formula	space group	functional	result
CuNO3	R-3c	DFT (r2SCAN)	average self-force constant of Cu 59 N/m; average self-force constant of N 778 N/m; average self-force constant of O 320 N/m
N2 Se2 Sn1	C2/m	r2SCAN+rVV10	average self-force constant of Sn 164 N/m; average self-force constant of N 796 N/m; average self-force constant of Se 105 N/m
monoclinic LaTaO₄	P2₁/c	DFT (r2SCAN)	average self-force constant of La 187 N/m; average self-force constant of Ta 473 N/m; average self-force constant of O 201 N/m
AgH₃C₅O₃S	P1̄	DFT (r2SCAN)	average self-force constant of Ag 61 N/m; average self-force constant of H 232 N/m; average self-force constant of C 749 N/m; average self-force constant of O 356 N/m; average self-force constant of S 1132 N/m
Al1 Cu1 Ge1 S4	I4̄	DFT (r2SCAN)	average self-force constant of Cu 65 N/m; average self-force constant of Al 200 N/m; average self-force constant of Ge 254 N/m; average self-force constant of S 161 N/m
Ba2LaSbO6	R-3	DFT (r2SCAN)	average self-force constant of Ba 83 N/m; average self-force constant of La 234 N/m; average self-force constant of Sb 562 N/m; average self-force constant of O 159 N/m
Cr1 Ni1 O5 P1	C2/c	r2SCAN+U	average self-force constant of Ni 210 N/m; average self-force constant of Cr 373 N/m; average self-force constant of P 1004 N/m; average self-force constant of O 340 N/m
epsilon-FeSi	-	DFT (r2SCAN)	average self-force constant of Fe 231 N/m; average self-force constant of Si 187 N/m
O13 P4 Pb3	P1̄	DFT (r2SCAN)	average self-force constant of Pb 83 N/m; average self-force constant of P 986 N/m; average self-force constant of O 344 N/m
Bi1 Mg2 Sb1 Sr1	P3m1	r2SCAN+rVV10	average self-force constant of Sr 57 N/m; average self-force constant of Mg 67 N/m; average self-force constant of Bi 90 N/m; average self-force constant of Sb 91 N/m
Fe4 Mn1 O8 Zn1	F4̄3m	r2SCAN+U	average self-force constant of Zn 152 N/m; average self-force constant of Mn 185 N/m; average self-force constant of Fe 242 N/m; average self-force constant of O 194 N/m
As2 Ge1 Mg1	I4̄2d	DFT (r2SCAN)	average self-force constant of Mg 94 N/m; average self-force constant of Ge 182 N/m; average self-force constant of As 151 N/m
Ga2 Yb1	P6₃/mmc	DFT (r2SCAN)	average self-force constant of Yb 95 N/m; average self-force constant of Ga 97 N/m
Ag3 Au1 S2	I4₁32	DFT (r2SCAN)	average self-force constant of Ag 42 N/m; average self-force constant of Au 113 N/m; average self-force constant of S 100 N/m
Ir2 Ni1	Immm	DFT (r2SCAN)	average self-force constant of Ni 143 N/m; average self-force constant of Ir 258 N/m
Cs2 F6 Zr1	P3̄m1	DFT (r2SCAN)	average self-force constant of Cs 33 N/m; average self-force constant of Zr 475 N/m; average self-force constant of F 101 N/m
Co1 Fe4 O8 Zn1	F4̄3m	r2SCAN+U	average self-force constant of Zn 159 N/m; average self-force constant of Co 186 N/m; average self-force constant of Fe 248 N/m; average self-force constant of O 200 N/m
Ag6 F12 Zr1	R3̄	DFT (r2SCAN)	average self-force constant of Ag 92 N/m; average self-force constant of Zr 411 N/m; average self-force constant of F 72 N/m
Cr2 Hf1 S4	C2/m	DFT (r2SCAN)	average self-force constant of Cr 132 N/m; average self-force constant of Hf 156 N/m; average self-force constant of S 124 N/m
Li3 Sb2 Sm1	P3̄m1	DFT (r2SCAN)	average self-force constant of Li 39 N/m; average self-force constant of Sm 84 N/m; average self-force constant of Sb 91 N/m
Ge1 O4 Si1	P3₁21	DFT (r2SCAN)	average self-force constant of Ge 638 N/m; average self-force constant of Si 748 N/m; average self-force constant of O 366 N/m
Au1 F6 Rb1	R3̄	DFT (r2SCAN)	average self-force constant of Rb 30 N/m; average self-force constant of Au 1010 N/m; average self-force constant of F 159 N/m
O5 Pb2 W1	C2/m	DFT (r2SCAN)	average self-force constant of Pb 113 N/m; average self-force constant of W 1039 N/m; average self-force constant of O 225 N/m
hexagonal antiperovskite Ba₃BiN	-	r2SCAN+rVV10	average self-force constant of Ba 64 N/m; average self-force constant of Bi 41 N/m; average self-force constant of N 80 N/m
Mn4 O15 Sr7	P2₁/c	r2SCAN+U	average self-force constant of Sr 117 N/m; average self-force constant of Mn 470 N/m; average self-force constant of O 184 N/m
VSe5	Cmcm	r2SCAN+rVV10	average self-force constant of V 216 N/m; average self-force constant of Se 117 N/m
F7 In3 Se1	P3m1	r2SCAN+rVV10	average self-force constant of In 272 N/m; average self-force constant of Se 146 N/m; average self-force constant of F 109 N/m
La1 Na1 Pb2 S4	I4/mmm	r2SCAN+rVV10	average self-force constant of Na 29 N/m; average self-force constant of Pb 60 N/m; average self-force constant of La 108 N/m; average self-force constant of S 66 N/m
N3 Y2 Zr2	C2/m	DFT (r2SCAN)	average self-force constant of Y 188 N/m; average self-force constant of Zr 216 N/m; average self-force constant of N 157 N/m
Mg2(SO3)(SO4)	P-1	DFT (r2SCAN)	average self-force constant of Mg 157 N/m; average self-force constant of S 996 N/m; average self-force constant of O 346 N/m
As1 La1 P4	P2₁/m	DFT (r2SCAN)	average self-force constant of La 112 N/m; average self-force constant of As 138 N/m; average self-force constant of P 191 N/m
H1 La2 Li1 O3	Immm	DFT (r2SCAN)	average self-force constant of Li 97 N/m; average self-force constant of La 191 N/m; average self-force constant of O 114 N/m; average self-force constant of H 67 N/m